Computed values

Within GGA-PBEsol, Ni2TaTiSi4 [Pmm2, no. 25] is found to have a volume of 13.1 Å³/atom.